Formula  Symmetry  Theory  Result
InBi₂O₄F  C2/m, no. 12  r²SCAN+D3(BJ)  minimum optical phonon frequency ω_min at the Γ point (imaginary modes negative) 57.34 1/cm; mean clamped-ion dielectric constant 5.397; zero-frequency electronic refractive index (directional average) 2.323
MgIn2SeS2Te  P1  GGA-PBEsol  minimum optical phonon frequency ω_min at the Γ point (imaginary modes negative) 61.34 1/cm